| compound | system | theory | remark | ⁶⁷Zn C_Q [MHz] |
|---|---|---|---|---|
| low-density amorphous structure of InGaZnO4 at 5.53 grams per cubic centimetre | Zn atom (bonded to 4 O; 2.93 Å from the defect) at an O vacancy holding two H (charge 0; as two H on metals; the missing O was bonded to 1 In and 2 Ga; nearest metals Ga at 1.6 Å, In at 2.2 Å, Ga at 2.5 Å, Zn at 2.9 Å and Ga at 3.6 Å) | HSE06 on r²SCAN geometries | such values missed their lab check; a learned potential made the glass; the sign means little, as η is near 1 | 13.2 |